Computed values

crystal & case & theory & remark & result \\
\hline
(110) face of bare tungsten & ordered monolayer of the phosphonic acid C8H19O3P (R-PO(OH)2 → RPO3* + H2, R = octyl), molecular coverage 4.72 nm⁻², 1 per periodic cell & rev-vdW-DF2 & not checked against measurements & reaction energy per molecule (from the uncoated surface and the gas, negative if favourable) -4.00 eV; reaction energy per area (from the uncoated surface and the gas, negative if favourable) -18.9 eV/nm²; work function of the uncoated surface 5.07 eV \\
(111) face of bare copper & ordered monolayer of the thiol C7H8S (R-SH → RS* + ½ H2, R = benzyl), molecular coverage 4.55 nm⁻², 2 per periodic cell & rev-vdW-DF2 & not checked against measurements; without the metal adatoms that real thiolates bind & reaction energy per molecule (from the uncoated surface and the gas, negative if favourable) -1.56 eV; reaction energy per area (from the uncoated surface and the gas, negative if favourable) -7.1 eV/nm² \\
adsorbate-free α-Al$_{2}$O$_{3}$(0001) & ordered monolayer of the thiol C10H5F17S (R-SH → RS* + H*, R = 1H,1H,2H,2H-perfluorodecyl, H* on a surface anion), molecular coverage 2.04 nm⁻², 2 per periodic cell & optB88-vdW on rev-vdW-DF2 geometries & not checked against measurements; a surface atom has sunk, which raises the work function, and another form may be as low & reaction energy per molecule (from the uncoated surface and the gas, negative if favourable) -3.06 eV \\
bare Ru(0001) & ordered monolayer of the carboxylic acid C5H10O2 (R-COOH → RCOO* + ½ H2, R = butyl), 5.29 molecules per nm², 1 per cell & r²SCAN+rVV10 on rev-vdW-DF2 geometries & not checked against measurements & reaction energy per molecule (from the uncoated surface and the gas, negative if favourable) -1.74 eV; work function of the uncoated surface 5.17 eV \\
bare monoclinic HfO2(001) & ordered monolayer of the carboxylic acid C7H6O2 (R-COOH → RCOO* + H*, R = phenyl, H* on a surface anion), 2.53 molecules per nm², 2 per cell & BEEF-vdW on rev-vdW-DF2 geometries & not checked against measurements; includes a rearrangement of the surface & reaction energy per molecule (from the uncoated surface and the gas, negative if favourable) -2.31 eV \\
bare Mo(110) & ordered monolayer of the alkyne C8H6 (R-C≡CH → RCC* + ½ H2, R = phenyl), 4.77 molecules per nm², 2 per cell & optB88-vdW on rev-vdW-DF2 geometries & not checked against measurements & reaction energy per molecule (from the uncoated surface and the gas, negative if favourable) -3.60 eV \\